| formula | space group | system | theory | result |
|---|---|---|---|---|
| Eu2HfTiO6 | Fm-3m | - | PBE+U | lattice constant a 8.076 Å |
| Rb5Cl3Br2 | Immm | -0.5% biaxial strain in the (001) plane | PBEsol | lattice constant a 4.670 Å; lattice constant b 6.637 Å; lattice constant c 23.66 Å; density 3.140 g/cm³; mean distance to the nearest neighbour 3.281 Å; shortest distance from Rb to its first shell of neighbours 3.259 Å |